DFT results

| crystal | space group | functional | remark | magnetic moment [μB per atom] |
|---|---|---|---|---|
| Ga2MoO6 | Pbcn | r2SCAN | - | 0.00 |
| Nb4O9 | P4/m | r2SCAN | - | 0.00 |
| Pd4Sb | R-3m, rhombohedral | r2SCAN | - | 0.00 |
| Y7CdF23 | Pm, monoclinic | r2SCAN | - | 0.00 |
| Rb2BaCu4O8 | C2/m, monoclinic | r2SCAN | - | 0.00 |
| BaSr3Mg8N8 | P2/m | r2SCAN+rVV10 | - | 0.00 |
| Cs2ZrTe3O12 | P4332, cubic | r2SCAN | - | 0.00 |
| InAl3Sb4 | Pmn21, orthorhombic | r2SCAN | - | 0.00 |
| Er6Cu2Al | Immm | r2SCAN | 4f moments left out | 0.00 |
| LaZr2RuSb | P4/nmm | r2SCAN | the magnetic order is undecided | 0.00 |
| Ni2RuRe3O11F | Amm2 | r2SCAN | - | 0.11 |
| Ta3SiB4 | Pmmm, orthorhombic | PBEsol | - | 0.00 |
| BaGd3YSi3O13 | P63, hexagonal | r2SCAN | the magnetic order is undecided | 0.00 |
| HfTi2WC4 | P63/mmc | r2SCAN | - | 0.00 |
| BiTa3Te5 | Cm, monoclinic | r2SCAN+D4 | - | 0.00 |
| Al2SnSe4 | Cccm, orthorhombic | PBEsol | - | 0.00 |